DFT results

Task: estimate the PET-OMat-S (machine-learned potential) result for Nb3N in Pnma, No. 62.
Answer: formation energy from the elements -0.60 eV atom⁻¹

Task: estimate the rev-vdW-DF2 result for the (100) surface of BaAgBiS3 in P21/m (8.2 Å film) (remark: doubtful: it includes the strain energy of another functional's geometry).
Answer: surface energy per unit area 0.62 J m⁻²

Q: What does HSE06 hybrid DFT give for substitutional Al on the Zn site (Al_Zn) in BaSr4Zn in P4/mmm, No. 123 (1 in 4) (remark: doubtful)?
A: The ΔE_sub is 0.02 eV.

Task: estimate the vdW-DF2 result for ZrNiGa (10-10) in P-62m, No. 189 (5.9 Å film) (remark: doubtful: it includes the strain energy of another functional's geometry).
Answer: surface energy per unit area 1.64 J m⁻²

Task: estimate the r2SCAN+D3(BJ)+SOC result for BaGa2Ge2 in Cmcm, No. 63.
Answer: N(E) within ~0.2 eV of E_F 0.119 states/eV per atom

Task: estimate the r2SCAN meta-GGA result for Ti3NbCo4Cu2 in Amm2, No. 38 (remark: doubtful: the cell and its end members may not have kept one structure).
Answer: energy of mixing ΔE_mix (reference states: Ti2Co2Cu and Nb2Co2Cu, both in space group P4/mbm) 1.784 meV atom⁻¹

Task: estimate the r2SCAN meta-GGA result for Y3Sb2S (10-10) in P-3m1, No. 164 (7.2 Å film).
Answer: surface energy per unit area 1.35 J m⁻²

Task: estimate the r2SCAN meta-GGA result for Ba2PI in R-3m, No. 166.
Answer: calculated energy gap 1.56 eV